4H-SiC (P63mc), Ga on Si's site, 4H polytype, charge 0, spin 1/2, on the hexagonal site of Si, about C1 symmetry, nucleus: C with 3 Si at 1.85 to 1.87 Å and 1 Ga at 2.01 Å, 3.26 Å from the atom with the most spin
functional: DD-PBE0 on HSE06 geometries
isotropic ¹³C hyperfine coupling constant: 7.90 MHz
dipolar part of the ¹³C hyperfine interaction, (A∥ − A_iso)/2: 11.5 MHz
net unpaired spin inside the atomic Voronoi polyhedron: 0.110 electrons

the gas-phase reaction GeH3(SMe) → GeH2 + MeSH
functional: ωB97M(2)//PBE0-D3(BJ)
remark: not checked against measurements
ΔH_298K for the reaction: 191.7 kJ/mol